DFT results

According to MACE-MPA-0 (machine-learned potential), Na2InCrO4 [C2/m] (remark: without LO-TO splitting) has a highest Γ-point phonon frequency of 504 1/cm. At the MACE-MPA-0 (machine-learned potential) level, Pb2LaRbO6 [P4/mmm] (remark: without LO-TO splitting) shows a highest Γ-point phonon frequency of 548 1/cm. At the DFT (PBE) level, Ca3AsSb [Pmm2] (ε_biax = +2% in the (001) plane, all other strains zero) (remark: without LO-TO splitting) shows a highest Γ-point phonon frequency of 228 1/cm. At the MACE-MPA-0 (machine-learned potential) level, PdTe2 [Pa-3] (at 3 GPa) (remark: without LO-TO splitting) shows a highest Γ-point phonon frequency of 156 1/cm. At the DFT (PBEsol) level, CsCl-type RuSc (+3% [110] uniaxial strain, lateral dimensions fixed) (remark: without LO-TO splitting) shows a highest Γ-point phonon frequency of 216 1/cm. According to DFT (PBE), ordered Ta0.5Nb0.5Ru [P4/mmm] (remark: without LO-TO splitting) has a highest Γ-point phonon frequency of 199 1/cm. At the optB88-vdW level, Al2NP [P3m1] (remark: without LO-TO splitting) shows a highest Γ-point phonon frequency of 623 1/cm. At the SevenNet-l3i5 (machine-learned potential) level, Ni3Pt3CoPd [P-4m2] (remark: without LO-TO splitting) shows a highest Γ-point phonon frequency of 266 1/cm. According to GFN1-xTB (tight binding), ordered Ge0.75Si0.25 [P3m1] ([1-100]–[0001] shear strain: +3.6%) (remark: without LO-TO splitting) has a highest Γ-point phonon frequency of 328 1/cm. According to PET-OMat-S (machine-learned potential), Ga4PAs3 [Amm2] (remark: without LO-TO splitting) has a highest Γ-point phonon frequency of 323 1/cm. According to PET-OMat-S (machine-learned potential), PtCo6W3Nb3 [Cm] (remark: without LO-TO splitting) has a highest Γ-point phonon frequency of 354 1/cm. At the SevenNet-l3i5+D3(BJ) (machine-learned potential) level, CdK2F2Cl2 [P4/mmm] (remark: without LO-TO splitting) shows a highest Γ-point phonon frequency of 386 1/cm.